Calculated properties

product complex of the gas-phase reaction HfCpCl3 + SiH(OSiH3)3 → Hf(Si(OSiH3)3)Cl3 + CpH, singlet; second reactant: a molecular model of a hydride; surface modeled: silica | PBE0-D3(BJ)//ωB97X-D3(BJ) (remark: not checked against measurements) | enthalpy at 298 K relative to the separated reactants 173.8 kJ/mol
Si(001)-(2×1) with all other surface sites capped by H, reaction SnCl4(g) → SnCl3* + Cl* (dissociative adsorption) at neighbouring atoms of two dimers in one row (bare Si and bare Si), 2.36 nm² cell | r2SCAN+rVV10 | zero-point correction to the reaction energy (from the separated reactants to the product) 0.04 eV
amorphous InGaZnO_x (In/Ga/Zn molar ratio 10/1/1), O atom (bonded to 4 In; 2.99 Å from the defect) at an O vacancy (charge +2; the missing O was bonded to 3 In and 1 Zn; nearest metals Zn at 2.3 Å, In at 2.3 Å, In at 2.4 Å, In at 2.7 Å and Zn at 3.1 Å) | DFT-r2SCAN (remark: such values missed their lab check; a learned potential made the glass) | quadrupole coupling C_Q of ¹⁷O 2.97 MHz | field-gradient asymmetry η 0.67
one Ir atom on free-standing monolayer graphene with a pore from four removed atoms (one C and its three nearest neighbours) edged by 6 atoms each bearing one H, at the transition state for passing through | r2SCAN+rVV10 | distance from the sheet's mid-plane 0.18 Å | Bader charge of Ir 0.29 e | shortest Ir-H distance 1.63 Å | shortest Ir-C distance 1.99 Å | deformation energy of the sheet 4.53 eV
BN in F-43m, Be on B's site next to C on N's site, charge 0, C3v symmetry, atom: the defect's C, with 3 B and 1 Be as neighbours | DFT-r2SCAN | on-site force constant (stiffest axis, with all other atoms held) 41.6 eV/Å² | on-site force constant (middle axis, with all other atoms held) 40.0 eV/Å² | on-site force constant (softest axis, with all other atoms held) 19.6 eV/Å²
an isolated pair of neutral Si and Cu atoms, lowest electronic state found, positive if the Cu end is positive | scalar-relativistic r2SCAN | dipole moment (0.2 Å apart) 0.34 D | dipole moment (0.25 Å apart) -4.95 D | dipole moment (0.3 Å apart) -4.47 D | dipole moment (0.35 Å apart) -1.15 D | dipole moment (0.4 Å apart) 0.50 D | dipole moment (0.45 Å apart) 1.95 D
NiAl (110) surface, bare before adsorption, with 26.0 × 10¹⁴ H atoms/cm² adsorbed, reaction H(g) → H(surface), 0.92 nm² cell | RPBE//r2SCAN+rVV10 (remark: r2SCAN+rVV10 missed its lab check; a rebuilt layer, which a real surface needn't reach) | mean reaction energy (from zero up to this coverage) -2.12 eV
zinc-blende InP in F-43m, Ge on P's site, in its lowest form at each charge | DFT-HSE06 | isotropic principal value of the elastic dipole (positive if it expands the crystal) (charge -1, Fermi level at the valence band top) 3.1 eV
pristine Mo(110), C atom (bonded to H, 2 C and Hf; one of 5 alike) of intact adsorbed HfCp(NMe2)3, coverage 0.89 per nm² | r2SCAN+rVV10 | bond length C-H 1.08 Å | shortest bond length C-C 1.41 Å | longest bond length C-C 1.42 Å | bond length C-Hf 2.61 Å | height above the adsorbate-free surface's top heavy atom 5.3 Å
Pb2ZrTiO6 in R3m, Mo_Zr center | DFT-HSE06 (remark: a further charge may be stable) | highest stable charge 2 e
(111)-oriented CoSi2 with a bare surface ending in the atomic planes Si, Co, Si, C atom (in C4CoO4; bonded to O and Co, and to Co and Si of the surface) of reacted Co2(CO)8 (split into 2 × C4CoO4 (on Co and Si)), coverage 0.91 per nm² | r2SCAN ΔSCF on r2SCAN+rVV10 geometries (remark: not checked against measurements; other products may be lower) | core-level C 1s binding-energy shift (relative to C bonded to O and Co in gaseous Co2(CO)8, after adding the adsorbate-free surface's work function) -2.73 eV | initial-state part of the C 1s shift (relative to C bonded to O and Co in gaseous Co2(CO)8, after adding the adsorbate-free surface's work function) 0.34 eV | final-state (screening) part of the C 1s shift (relative to C bonded to O and Co in gaseous Co2(CO)8, after adding the adsorbate-free surface's work function) -3.07 eV
an isolated pair of neutral In and Xe atoms, lowest electronic state found, head-on collision, by centre-of-mass energy | scalar-relativistic Hartree-Fock (remark: not checked against measurements) | distance of closest approach (at 1000 eV) 0.742 Å | distance of closest approach (at 3000 eV) 0.532 Å
YPdSi in Pmmn, r2SCAN structure, axes a < c < b | r2SCAN + Boltzmann transport with a constant relaxation time (remark: this method missed its lab check on Hall coefficients for a constant mean free path; a component's sign depends on the scattering that is assumed; so anisotropic that a polycrystal's value can lie far from the mean) | ordinary weak-field Hall coefficient at 295 K (negative if electron-like) (field along a) 4.26 ×10⁻¹⁰ m³/C | ordinary weak-field Hall coefficient at 295 K (negative if electron-like) (field along b) 14.0 ×10⁻¹⁰ m³/C | ordinary weak-field Hall coefficient at 295 K (negative if electron-like) (field along c) 3.48 ×10⁻¹⁰ m³/C | ordinary weak-field Hall coefficient at 295 K (negative if electron-like) (averaged over directions) 7.26 ×10⁻¹⁰ m³/C
amorphous Al2O3 with 7.2 OH per nm², reaction O-H* + Hf(MeCp)2Me2 → O-Hf(MeCp)2Me* + CH4 (Hf(MeCp)2Me2 = dimethylbis(methylcyclopentadienyl)hafnium), 2.22 nm² cell, gas at 10 Pa | transition-state theory on optB88-vdW//r2SCAN+rVV10 (remark: not checked against measurements; one patch of a glass that a learned potential made; the slab has a lower form) | Arrhenius activation energy of desorption of the gaseous product (250 °C) 0.18 eV | log10 of the rate constant of desorption of the gaseous product in s⁻¹ (250 °C) 11.9
pristine Co(0001), surface Co atom (bonded to 9 Co, and to Mo of the adsorbate; 0.2 Å below the adsorbate-free surface's top heavy atom) beside reacted MoCl5 (split into Cl4Mo (on Co) and Cl (on Co)), coverage 1.19 per nm² | r2SCAN+rVV10 (remark: other products may be lower) | shortest bond length Co-Co 2.28 Å | longest bond length Co-Co 2.53 Å | bond length Co-Mo (to the adsorbate) 2.20 Å
Hf0.5Zr0.5O2:Sn (Pca2₁, Sn on 18.8% of cation sites), stress-free, one quasi-random Hf13Zr13Sn6O64 cell | DFT-HSE06 | mean static permittivity (at fixed strain) 23.6 | static permittivity along the long axis a (at fixed strain) 18.0 | static permittivity along b (at fixed strain) 24.7 | static permittivity along the polar axis c (at fixed strain) 28.0
an isolated pair of neutral As and In atoms, lowest electronic state found, spin-unrestricted | scalar-relativistic CCSD(T) (remark: unlike r2SCAN's) | net number of unpaired spins (0.4 Å apart) 2 | net number of unpaired spins (2 Å apart) 0.00
clean Si(001)-(2×1), reaction SiH2Cl2(g) → SiHCl2* + H* (dissociative adsorption; SiHCl2 goes to the P atom and H to the Si atom) at the two atoms of one dimer (bare Si and bare P), 2.36 nm² cell | rev-vdW-DF2//r2SCAN+rVV10 (remark: r2SCAN+rVV10 missed its lab check on barriers; a lower path may exist) | activation barrier (from the adsorbed state) 0.55 eV | transition-state energy (relative to the separated reactants) 0.08 eV | reverse barrier 1.56 eV | overall barrier (largest rise from any state to a later one) 0.55 eV
α-quartz SiO2, Na_i center, net spin 0 μB at charge +1 and 1 μB at charge 0 | HSE06 + one-dimensional multiphonon theory (remark: one charge is never the lowest (negative U); one vibration describes it poorly; from an extrapolated curve; other routes probably dominate; such values missed their lab check badly, and real capture can be far faster) | direct multiphonon capture cross-section at 300 K (electron capture at charge +1) 4e-21 cm² | direct multiphonon capture cross-section at 450 K (electron capture at charge +1) 2e-18 cm² | direct multiphonon capture coefficient at 300 K (electron capture at charge +1) 6.7e-14 cm³/s | activation energy of the capture cross-section near 300 K (electron capture at charge +1) 0.47 eV
Y-doped layered hexagonal GaN (16.7% of cation sites, layers held flat), clamped to the wurtzite phase's (0001) plane at -2% biaxial strain, one quasi-random Ga40Y8N48 cell | r2SCAN+rVV10 | mean Bader charge of Ga 1.63 e | mean Bader charge of Y 2.01 e | mean Bader charge of N -1.69 e
slab model of the orthorhombic Pca21 Hf0.5Zr0.5O2 (011) surface (free-standing, 8 cation layers), polar axis c, Hf and Zr in alternate planes, at +1.5% biaxial strain, with 1 × (OH⁻ added on the positive face and H⁺ added on the negative face) per 39 Å² cell | r2SCAN+rVV10 (remark: not checked against measurements) | polar displacement in the film's middle as a share of the bulk's (along the bulk's direction) 110 % | polar displacement of the cations relative to the anions in the film's middle (in-plane magnitude) 0.218 Å | polar displacement of the cations relative to the anions in the film's middle (toward the positive face) 0.211 Å
an isolated pair of neutral N and Co atoms, lowest electronic state found | scalar-relativistic r2SCAN | highest occupied orbital energy (0.125 Å apart) -6.27 eV | highest occupied orbital energy (0.15 Å apart) -6.36 eV | highest occupied orbital energy (0.2 Å apart) -5.78 eV | highest occupied orbital energy (0.25 Å apart) -5.68 eV | highest occupied orbital energy (0.3 Å apart) -5.84 eV | highest occupied orbital energy (0.35 Å apart) -6.00 eV
aqueous [Ni(NH3)(H2O)5]²⁺ ion, octahedral, triplet | ωB97M-V/SMD//B3LYP-D4 with no outer waters | intrinsic atomic orbital charge on Ni 1.39 e | intrinsic atomic orbital charge on the ammonia ligand 0.15 e | mean intrinsic atomic orbital charge per water ligand 0.09 e | intrinsic atomic orbital charge on the most positive H 0.434 e | spin population on Ni 1.77
free pair of neutral niobium and bismuth atoms, lowest electronic state found, relative to the separate atoms | scalar-relativistic Hartree-Fock (remark: not checked against measurements; lacks spin-orbit coupling, which matters here) | interaction energy (1.8 Å apart) 14.73 eV | interaction energy (2 Å apart) 6.766 eV | interaction energy (2.2 Å apart) 2.848 eV | interaction energy (2.4 Å apart) 0.861 eV
Si(001) with an overlayer of SiO2 (model 3), added F atom (bonded to 1 Si at 1.60 Å; 2.0 Å into the amorphous SiO2 from the interface) at a regular Si-Si bond with added F (charge -1; 0.4 Å into the Si from the interface) in a stack | r2SCAN ΔSCF on HSE06 geometries (remark: atoms' shifts narrowly missed their lab check; one small model of the interface; the passivant doesn't stay bonded at the defect; the named bond stays whole, and another breaks) | core-level F 1s binding energy (from the valence band maximum of Si, calibrated to one measured line) 685.58 eV
gaseous TaCl5(CO), name: carbonylpentachlorotantalum | ωB97M-V without VV10//ωB97X-D3(BJ) | dipole moment 1.34 D
a-Si3N4 with 4.3 NH2/nm² and 4.3 NH/nm², HfCl4 adsorbed on a full inhibitor layer of trichloro(propyl)silane (bound by Si(nPr)Cl3 + H* → SiC3H7Cl2* + HCl; 2.6 per nm²), less one molecule per cell,, 1.16 nm² cell | r2SCAN+rVV10 (remark: not checked against measurements; one patch of a glass that a learned potential made; the slab has a lower form) | molecular adsorption energy (negative if bound) -0.54 eV
[PbF4(H2O)]²⁻ dissolved in water, square pyramidal, singlet | ωB97M-V/SMD//B3LYP-D4 with 12 explicit outer waters | total intrinsic atomic orbital charge on the outer waters -0.53 e
gas-phase EI fragmentation GeH2(NH3) + e⁻ → [GeH(NH3)]⁺ + H + 2e⁻ | CCSD(T)//ωB97X-D3(BJ) (remark: not checked against measurements) | thermochemical threshold energy at 0 K 9.35 eV
gaseous AsH2(NHtBu), name: (tert-butylamino)arsine | ωB97M-V//ωB97X-D3(BJ) (remark: the ion is at best metastable) | change in the cation's energy on relaxing from the neutral's geometry -0.77 eV
polar tetragonal (P4mm) KNbO3(001) slab between the (001) faces of two short-circuited iridium electrodes, 17 cation planes thick, ending in NbO2, fcc Ir strained to fit the film, abrupt single-domain model, at the interface that the polarization points toward | r2SCAN+rVV10 (remark: not checked against measurements) | areal density of contacts from the film's O to the electrode's Ir 12.7 per nm² | shortest length of contacts from the film's O to the electrode's Ir 2.10 Å | mean length of contacts from the film's O to the electrode's Ir 2.10 Å | areal density of contacts from the film's Nb to the electrode's Ir 25.4 per nm² | shortest length of contacts from the film's Nb to the electrode's Ir 2.80 Å | mean length of contacts from the film's Nb to the electrode's Ir 2.80 Å
TiN(111) surface with a full O monolayer at bulk-continuation N sites, one in three O present as O-H, bis(ethylcyclopentadienyl)ruthenium adsorbed, 0.93 nm² cell | transition-state theory on r2SCAN+rVV10 (remark: not checked against measurements; crowded by its periodic images) | Arrhenius activation energy of molecular desorption (250 °C) 1.19 eV | log10 of the prefactor of molecular desorption in s⁻¹ (250 °C) 17.7 | log10 of the rate constant of molecular desorption in s⁻¹ (150 °C) 3.5 | log10 of the rate constant of molecular desorption in s⁻¹ (250 °C) 6.2 | log10 of the rate constant of molecular desorption in s⁻¹ (350 °C) 8.0 | log10 of the rate constant of molecular desorption in s⁻¹ (450 °C) 9.3